Within r2SCAN+rVV10, the (001) surface of Tl5Cu4Sc10Se4S16 in P2/m is found to have a vacuum work function of 4.85 eV. Within DFT (PBEsol), In₃RhTe in #62 is found to have a net magnetization of 0.00 μ_B/atom. Experimentally, Sc2O3 (Ia-3) has a band gap of 5.9 eV (single crystal). cubic scandium oxide was studied in G0W0 from r2SCAN, where its computed G₀W₀ quasiparticle band gap equals 6.49 eV. LuScP2 in P4/mmm was studied in DFT (r2SCAN), where its ΔHf equals -1.73 eV atom⁻¹. Within DFT (r2SCAN), yttrium disilicide (YSi₂) in #131 is found to have a ΔHf of -0.55 eV atom⁻¹. antiperovskite AuCa₃N was studied in r2SCAN+rVV10, where its γ (most stable face and termination) equals 0.74 J/m^2 and its work function Φ for the most stable facet and termination equals 2.85 eV. Within DFT (r2SCAN), Be₈C₃Li₂N₂ in #166 is found to have a net magnetization of 0.00 μ_B/atom. The (101) facet of Lu₂N₄O₃Si₃ in #113 was studied in DFT (r2SCAN), where its ionization potential (IP) equals 4.89 eV.